DFT results

tetragonal TaRu5Ga4 [P4/mmm] was studied in r2SCAN, where its interband ε2 (0.5 eV) equals 61, its interband ε2 (0.75 eV) equals 32, its interband ε2 (1 eV) equals 13, its interband ε2 (1.25 eV) equals 8.2, its interband ε2 (1.5 eV) equals 8.8 and its interband ε2 (2 eV) equals 17.
triclinic C18H18Cu3N18Na2O6 [P-1] was studied in r²SCAN+rVV10, where its energy above hull equals 374 meV/atom, its cohesive energy equals 4.67 eV/atom and its density equals 1.96 g/cm³.
Within r2SCAN, cubic Ti3Sn [Pm-3n] is found to have a states at Fermi level with spin-orbit coupling of 0.61 per eV per atom.
Within r2SCAN, tetragonal NaZnAs [P4/nmm] is found to have an electron density of states mass of 0.51 m_e, an effective density of conduction states at 300 K of 9.1e+18 per cm³, a distance to the next conduction band of 0.10 eV, a hole mass of 0.38 m_e, a hole density of states mass of 1.8 m_e and an effective density of valence states at 300 K of 6.3e+19 per cm³.
Within r2SCAN, monoclinic CoNi2As4 [C2/m] is found to have an electrons per atom (filled shells, As 4p) of 3.5 and a band centre from the Fermi level (filled shells, As 4p) of -4.01 eV.
monoclinic Na2Nb3F9 [C2/m] was studied in r2SCAN, where its electron density of states mass equals 30 m_e, its effective density of conduction states at 300 K equals 4.1e+21 per cm³, its distance to the next conduction band equals 0.03 eV, its hole density of states mass equals 15 m_e, its effective density of valence states at 300 K equals 1.4e+21 per cm³ and its distance to the next valence band equals 0.88 eV.
rhombohedral Na2TlAgBr6 [R3] was studied in r²SCAN+rVV10, where its volume equals 28.8 Å³ per atom.
Within r²SCAN+rVV10, hexagonal KAgSe [P63/mmc] is found to have a mean Bader charge (K) of 0.79 e, a mean Bader charge (Ag) of 0.14 e and a mean Bader charge (Se) of -0.93 e.
orthorhombic Eu2ScNbO7 [Imma] was studied in r²SCAN shifted to the HSE06 gap, where its refractive index at 589 nm (along a) equals 2.21, its refractive index at 589 nm (along b) equals 2.14 and its refractive index at 589 nm (along c) equals 2.19.
Within r²SCAN+rVV10 shifted to the HSE06 gap, tetragonal Fr3Cd2Cl7 [I4/mmm] is found to have an onset of direct absorption at 1 per μm of 4.29 eV, a calculated onset above band gap of 0.47 eV, an onset of direct absorption at 10 per μm of 5.86 eV, a direct absorption at 589 nm of 0.00 per μm and an efficiency of an ideal solar cell 0.5 μm thick by direct absorption of 0.0 %.
orthorhombic LiMg3(PO4)(P2O7) [Pnma] was studied in r²SCAN shifted to the HSE06 gap, where its onset of direct absorption at 1 per μm equals 8.30 eV, its calculated onset above band gap equals 0.82 eV, its onset of direct absorption at 10 per μm equals 9.26 eV, its direct absorption at 589 nm equals 0.00 per μm and its efficiency of an ideal solar cell 0.5 μm thick by direct absorption equals 0.0 %.
Within r2SCAN, orthorhombic SrNiAl4 [Cmcm] is found to have a nearest neighbours (Ni–Al) of 2.31 Å, a nearest neighbours (Al–Al) of 2.60 Å and a nearest neighbours (Sr–Al) of 3.16 Å.
monoclinic Pd4Au3Sn2 [C2/m] was studied in r2SCAN, where its unscreened plasma energy of free electrons equals 6.09 eV, its least unscreened plasma energy over polarisations equals 4.81 eV, its plasmonic quality −ε1/ε2 at 633 nm equals 0.58, its sunlight absorbed by an opaque piece equals 34 %, its daylight through a 10 nm film equals 37 % and its width of hyperbolic range equals 0.00 eV.
Within r2SCAN, tetragonal SrPt2GaSi [P4/nmm] is found to have a mean Bader charge (Sr) of 1.42 e, a mean Bader charge (Pt) of -1.39 e, a mean Bader charge (Ga) of 0.43 e and a mean Bader charge (Si) of 0.93 e.
tetragonal Pt3AuZn8 [I4/mmm] was studied in r2SCAN, where its states at the Fermi level equals 0.30 per eV per atom.
Within r²SCAN+U, tetragonal BaLa2Cr2O7 [I4/mmm] is found to have an electrons per atom (filled shells, Ba 5p) of 5.9, a band centre from the valence band top (filled shells, Ba 5p) of -11.17 eV, an electrons per atom (filled shells, La 5d) of 1.2, a band centre from the valence band top (filled shells, La 5d) of -3.48 eV, an electrons per atom (filled shells, La 4f) of 0.2 and a band centre from the valence band top (filled shells, La 4f) of -2.65 eV.
tetragonal GdCoGa5 [P4/mmm] was studied in r2SCAN, where its mean Bader basin volume (Gd) equals 16.6 Å³, its mean Bader basin volume (Co) equals 14.0 Å³ and its mean Bader basin volume (Ga) equals 17.8 Å³.
Within r2SCAN, TiRuRh2 [P4/mmm] (remark: metallic, and in good metals electrons carry most of the heat) is found to have an electronic thermal conductivity by Wiedemann Franz at 300 K of 42 W/(m K), a bulk over shear modulus of 2.06, a longitudinal sound speed of 6.34 km/s, a transverse sound speed of 3.44 km/s, a mean sound speed of 3.84 km/s, a Debye temperature of 475 K and a minimum lattice thermal conductivity of 1.3 W/(m K).
Within r²SCAN+U, monoclinic Ce5Hf2O12 [C2/m] is found to have a field gradient Vzz (Hf) of 12.3 ×10²¹ V/m², a field gradient's asymmetry (Hf) of 0.19, a quadrupole coupling size (Hf) of 1004 MHz and a highest NQR line (Hf) of 214 MHz.
tetragonal BaSr2Mg3 [P4/mmm] was studied in r2SCAN, where its nearest neighbours (Sr–Mg) equals 3.62 Å and its nearest neighbours (Ba–Mg) equals 3.79 Å.
Within r2SCAN, orthorhombic Sc4NSe3 [Cmmm] is found to have a reflectance (450 nm) of 24 %, a reflectance (550 nm) of 28 %, a reflectance (633 nm) of 31 % and a reflectance (650 nm) of 33 %.
Within r2SCAN, CsBrF4 [C2/c] is found to have a calculated least direct gap of 4.08 eV.
Within r²SCAN+rVV10, orthorhombic SiSeS [Ima2] is found to have an electron mass (along c) of 0.60 m_e, an electron mass (along b) of 0.63 m_e and an electron mass (along a) of 2.8 m_e.
monoclinic C2H4CdCl2N4 [P21/c] was studied in r²SCAN+rVV10, where its gap slope with pressure equals 24.0 meV/GPa, its calculated gap slope with log volume equals -0.57 eV and its hydrostatic bulk modulus equals 23.7 GPa.